Calculated properties

Task: estimate the PBEsol result for the (11-20) facet of CaYCu2Ge2 (#164) (8.4 Å film).
Answer: surface energy γ 1.4 J/m^2

Q: What does r²SCAN+SOC give for the (100) facet of TiGeO4 (#119) (5.6 Å film) (remark: doubtful: it includes the strain energy of another functional's geometry)?
A: The surface energy γ is 0.9 J/m^2.

Task: estimate the LDA result for the (11-20) facet of In3Ga2As2Sb3 (#160) (6.6 Å film) (remark: doubtful: it includes the strain energy of another functional's geometry).
Answer: surface energy γ 0.6 J/m^2

Task: estimate the HISS result for the (100) surface of ZrRhCuSi2 (I-4m2) (7.5 Å film) (remark: doubtful: it includes the strain energy of another functional's geometry).
Answer: surface energy γ 2.3 J/m^2

Task: estimate the optPBE-vdW result for the (10-10) facet of Ti2Ge (#189) (17.9 Å film) (remark: doubtful: it includes the strain energy of another functional's geometry).
Answer: surface energy γ 2.2 J/m^2

Q: What does PBEsol give for the (11-20) surface of Na4CdAs2 (R-3m) (5.1 Å film)?
A: The surface energy γ is 0.3 J/m^2.

Task: estimate the r2SCAN result for the (001) surface of PdAu2Sn2 (C2/c) (9.8 Å film).
Answer: surface energy γ 0.8 J/m^2

Task: estimate the PBEsol result for the (11-20) surface of RbLuO2 (P63/mmc) (8.5 Å film).
Answer: surface energy γ 1.0 J/m^2

Q: What does r²SCAN+rVV10 give for the (100) facet of SrPd2Ge2 (#139) (4.4 Å film) (remark: doubtful: it includes the strain energy of another functional's geometry)?
A: The surface energy γ is 1.1 J/m^2.

Q: What does r2SCAN give for the (001) facet of Ca2RhN2 (#139) (6.1 Å film)?
A: The surface energy γ is 0.9 J/m^2.

Q: What does MACE-MPA-0+D3(BJ) (machine-learned potential) give for the (11-20) facet of RbTlS (#156) (6.4 Å film)?
A: The surface energy γ is 0.4 J/m^2.

Task: estimate the HISS result for the (010) facet of Pb2HgS2I2 (#12) (6.6 Å film) (remark: doubtful: it includes the strain energy of another functional's geometry).
Answer: surface energy γ 0.3 J/m^2

Q: What does MS0 give for the (10-10) facet of Na6OTe2 (#164) (5.9 Å film) (remark: doubtful: it includes the strain energy of another functional's geometry)?
A: The surface energy γ is 0.4 J/m^2.

Q: What does SevenNet-l3i5 (machine-learned potential) give for the (101) facet of Mg4GaSn (#123) (3.8 Å film)?
A: The surface energy γ is 0.5 J/m^2.

Q: What does EAM (force field) give for the (100) facet of Ta10W (#12) (11.7 Å film)?
A: The surface energy γ is 2.5 J/m^2.

Q: What does HSE06 give for the (10-11) facet of Y2Ga3Al3 (#166) (10.4 Å film) (remark: doubtful: it includes the strain energy of another functional's geometry)?
A: The surface energy γ is 1.1 J/m^2.

Task: estimate the HSE06 result for the (001) facet of Pd6Al5 (#71) (6.4 Å film) (remark: doubtful: it includes the strain energy of another functional's geometry).
Answer: surface energy γ 1.3 J/m^2

Task: estimate the LDA result for the (11-20) surface of Al4PAsSb2 (P3m1) (8.3 Å film) (remark: doubtful: it includes the strain energy of another functional's geometry).
Answer: surface energy γ 0.6 J/m^2

Q: What does MACE-MPA-0 (machine-learned potential) give for the (100) facet of Ti2Ni2Ga (#127) (10.0 Å film)?
A: The surface energy γ is 2.0 J/m^2.

Q: What does r2SCAN give for the (10-11) facet of MgMn2F6 (#148) (9.2 Å film)?
A: The surface energy γ is 0.4 J/m^2.

Task: estimate the HSE06 result for the (11-20) facet of BaSc2S3 (#164) (9.5 Å film) (remark: doubtful: it includes the strain energy of another functional's geometry).
Answer: surface energy γ 0.8 J/m^2

Task: estimate the HSE06 result for the (10-10) facet of MoNiAs (#189) (20.6 Å film) (remark: doubtful: it includes the strain energy of another functional's geometry).
Answer: surface energy γ 1.9 J/m^2

Q: What does PBEsol give for the (100) facet of TaMo6 (#139) (6.3 Å film) (remark: doubtful: the cells may differ in a second way, such as a distortion that only some of them made, so their differences needn't come from the stated change)?
A: The surface energy γ is 3.7 J/m^2.

Q: What does vdW-DF give for the (100) surface of Ba3Sr (C2/m) (12.2 Å film) (remark: doubtful: it includes the strain energy of another functional's geometry)?
A: The surface energy γ is 0.5 J/m^2.